DFT results

formula & case & functional & remark & result \\
\hline
Mn_3 on clean monoclinic HfO$_{2}$($\bar{1}$11) & energetically best mounded or standing shape & r²SCAN+rVV10 & - & shortest intracluster Mn–Mn distance 2.49 Å; shortest distance to a surface O atom 1.97 Å; cluster charge by Bader (QTAIM) partitioning 0.62 e; net spin magnetization of the cluster by Hirshfeld partitioning 3.3 μ_B; adhesion energy of the cluster to the support, without cluster relaxation energy (positive = attractive) 3.26 eV \\
Mn_4/GaN(10$\bar{1}$0) (clean surface) & energetically best arrangement flat on the substrate & r²SCAN+rVV10 & the flat form isn't level & shortest intracluster Mn–Mn distance 2.60 Å; shortest distance to a surface N atom 1.93 Å; cluster charge by Bader (QTAIM) partitioning 1.90 e; net spin magnetization of the cluster by Hirshfeld partitioning 0.1 μ_B; adhesion energy of the cluster to the support, without cluster relaxation energy (positive = attractive) 8.32 eV \\